DFT results

PtZn2 in Fm-3m / rSCAN / V/N: 17 Å³ per atom
ZrTi2FeNi2 in P2_1/m, -1% equibiaxial strain in (001) / GGA-PBEsol / cell length a: 2.964 Å / unit cell dimension b: 4.061 Å / lattice parameter c: 13.81 Å / mass density: 7.210 g/cm3 / nearest-neighbor distance averaged over all atoms: 2.491 Å / shortest Fe nearest-neighbour distance: 2.511 Å
Al3NP2 in P3m1 / PET-MAD-S 1.6 (machine-learned potential) / E_f: -0.7 eV atom⁻¹
CdMgSSe in P3m1 / GW (G0W0@PBE) / calculated lowest direct band-gap energy E_dir: 2.544 eV
Al2B2N3Sb in Amm2 / rSCAN / calculated E_gap: 0.0 eV
Pb2HfTiO6 in Pmm2 / GGA-PBE (remark: doubtful) / average electron effective mass: 1.15 m_e
AuAg3In2 in P-6m2, +2.4% equibiaxial strain in (0001) / GGA-PBEsol / cell length a: 4.840 Å / lattice parameter c: 5.656 Å / mass density: 10.86 g/cm3 / nearest-neighbor distance averaged over all atoms: 2.796 Å / shortest Ag nearest-neighbour distance: 2.794 Å / distance from silver to the furthest atom in its first coordination sphere: 3.138 Å
ordered Sc0.25In0.75N in Cm, (001) biaxial strain, ε_∥ = +2.4%, ε_⊥ = 0 / GGA-PBE / calculated E_gap: 0.7 eV
NbMoPt6 in P-6m2 / SevenNet-0 (machine-learned potential) / E_f: -0.5 eV atom⁻¹
ordered Hf0.5Zr0.5S2, 2D sheet, +2.4% uniaxial strain along the shortest lattice vector, other dimensions fixed / GGA-PBEsol / lowest q = 0 optical phonon frequency ν_opt (minus sign if imaginary): 56.87 cm⁻¹
HgZn5Te6 in Cm, -1% equibiaxial strain in (100) / GGA-PBEsol / average electron effective mass: 0.07 m_e
ZnPbSe2 in P4mm / MACE-MPA-0 (machine-learned potential) / elastic stiffness coefficient c11: 50.61 GPa / elastic stiffness coefficient c12: 64.11 GPa / elastic stiffness coefficient c13: 2.27 GPa / elastic stiffness coefficient c33: 18.41 GPa / elastic stiffness coefficient c44: 0.43 GPa